Simulation summary

SnIrNb [No. 216]
functional: HSE06 hybrid DFT
calculated energy gap: 1.33 eV

AlNiPt2Co2 [No. 99]
functional: HSE06 hybrid DFT
density of states within about 0.2 eV of the Fermi energy: 0.320 states/eV per atom
spin polarisation near the Fermi level: -4.18 %
largest single-site spin moment (m_max): 2.376 μB

RuAgZnSn [F-43m]
functional: GGA-PBEsol
average volume per atom: 16.0 Å³ per atom

LiZrRhSn [F-43m], -2.25% biaxial strain in the (001) plane
functional: GW (G0W0 from HSE06)
calculated energy gap: 1.63 eV

Pd4GeSi [No. 123]
functional: HSE06 hybrid DFT
average volume per atom: 15.8 Å³ per atom

AuRbH2I4 [No. 23]
functional: GGA-PBEsol
isotropic aggregate VS: 1.016 km s⁻¹
ΘD (elastic): 105.6 K

SnLa2Se [No. 123]
functional: r2SCAN meta-GGA
calculated energy gap: 0.00 eV

Li2Sr2PAs [P-6m2]
functional: DD-r²SCANH
calculated energy gap: 2.21 eV

Sr2In2Si2PN5 [P1]
functional: GGA-PBEsol
shear modulus (VRH average): 49.57 GPa
Hill-averaged Young's modulus: 129.5 GPa
isotropic Poisson ratio (VRH): 0.306
polycrystalline longitudinal sound velocity: 5.996 km s⁻¹
isotropic aggregate VS: 3.168 km s⁻¹

AgCuCdSiSe4 [I-4], +1.2% uniaxial strain along [110]
functional: HSE06 hybrid DFT
lattice constant c: 11.34 Å
ρ: 5.356 g/cm3
mean nearest-neighbour (NN) spacing: 2.407 Å
minimum first-shell distance around Cu: 2.444 Å
maximum first-shell Cu–neighbour separation r_max: 2.445 Å
mean strain normal to the load axis: -0.401 %

Cd2SeTe [No. 156]
functional: r2SCAN meta-GGA
remark: doubtful: two programs disagree under PBEsol
average volume per atom: 32.0 Å³ per atom

SnAg2MgTe4 [No. 82]
functional: WC
calculated energy gap: 0.15 eV